DFT results

compound & symmetry & system & functional & remark & result \\
\hline
AlB4As5 & R3m & - & DFT (PBEsol) & doubtful & density of states within about 0.2 eV of the Fermi level 0.095 states/eV per atom \\
L12 Ni$_{3}$Si & - & +3.6% biaxial strain in the (111) plane & DFT (PBE) & without LO-TO splitting & top optical phonon 328 cm-1 \\
Mn$_{2}$Ge$_{2}$Se$_{3}$Te & Pm, No. 6 & -2.4% uniaxial strain along [100], other dimensions held & DFT-LDA & - & computed band gap 0.0 eV \\
HgZnTe$_{2}$ & P$\bar{4}$m2, No. 115 & - & Stillinger-Weber (force field) & - & volume 31 Å³/atom \\
Cu$_{2}$InAlO$_{4}$ & C2/m, No. 12 & +1% biaxial strain in the (001) plane, other dimensions held & AM05 & doubtful & hole mass (harmonic mean over directions) 3.024 m_e \\
RhIrO4 & Cmmm & -0.8% uniaxial strain along [001] & r2SCAN meta-GGA & - & density of states within about 0.2 eV of the Fermi level 0.492 states/eV per atom \\
CuIn$_{4}$ & I4/mmm, No. 139 & - & DFT (PBE) & - & volume 24 Å³/atom \\
Sr$_{3}$ZrTi$_{2}$O$_{9}$ & Cmmm, No. 65 & - & DFT (PBEsol) & doubtful: it includes the strain energy of another functional's geometry & energy of formation -3.3 eV/atom \\
Mg$_{3}$Na$_{2}$P$_{2}$S & P4/mmm, No. 123 & -2.4% biaxial strain in the (001) plane & r2SCAN meta-GGA & - & volume 18 Å³/atom \\
Ba$_{2}$TiZrO$_{6}$ & P4/mmm, No. 123 & at 3 GPa & DFT (PBEsol) & - & volume 13 Å³/atom \\
cubic SrTiO3 & Pm-3m & +2.4% biaxial strain in the (001) plane & PBE+U & - & energy relative to the unstrained cell 14.18 meV/atom; mean in-plane stress, positive in tension 7.244 GPa \\
MnFe$_{3}$B$_{4}$ & Pm, No. 6 & - & revPBE & doubtful: it includes the strain energy of another functional's geometry & energy of formation -0.4 eV/atom \\
TiSn$_{2}$GeO$_{8}$ & Cmm2, No. 35 & - & DFT-LDA & - & volume 11 Å³/atom \\
HfVB2 & Pmc21 & - & DFT (PBEsol) & - & volume 11 Å³/atom \\
GaAl$_{4}$P$_{4}$As & R3m, No. 160 & - & r2SCAN meta-GGA & - & computed band gap 1.7 eV \\
NaFeSe$_{2}$ & C222$_{1}$, No. 20 & - & DFT (PBEsol) & - & volume 24 Å³/atom \\